DFT results

* amorphous SiO₂ surface with an OH density of 4.1 nm⁻², bis(ethylcyclopentadienyl)ruthenium adsorbed on a full inhibitor layer of trimethoxy(propyl)silane (bound by Si(nPr)(OMe)3 + H* → SiC5H13O2* + CH4O; 2.8 per nm²), less one molecule per cell,, simulation cell cross-section 1.45 nm²: ωB97M-V//r2SCAN+rVV10 (remark: not checked against measurements; one patch of a glass that a learned potential made; the slab has a lower form) molecular adsorption energy (negative if bound) -0.93 eV